| crystal | symmetry | system | functional | result |
|---|---|---|---|---|
| SiCO4 | C2221 | neutral O interstitial, 24-atom cell | PBE | maximum atomic displacement in the host lattice 0.675 Å |
| C3Si5 | R3m | (11-20) surface, t_film = 4.8 Å | r²SCAN | electronic DOS in a window of about ±0.2 eV centered on the Fermi energy 0.239 states/eV per atom |